Calculated properties

Formula, Space group, Case, Functional, Mean outward relaxation of the nearest neighbours around the defect [Å], Maximum host-atom displacement [Å]
monoclinic Ba2ThCu2Se5, "C2/m, monoclinic", "neutral Cu vacancy, 30 atoms/cell", r2SCAN meta-GGA, 0.072, 0.135
tetragonal HfRuNiSi2, "I-4m2, tetragonal", "neutral antisite Hf on the Ru sublattice, 25 atoms/cell", r2SCAN meta-GGA, 0.189, 0.201
trigonal V2W3CN4, "P3m1, trigonal", "neutral N vacancy (site 4 of 4), 40 atoms/cell", r2SCAN meta-GGA, -0.013, 0.063
tetragonal Mn2Fe2Co, "I4/mmm, tetragonal", "neutral antisite Co on the Fe sublattice, 25 atoms/cell", r2SCAN meta-GGA, 0.005, 0.116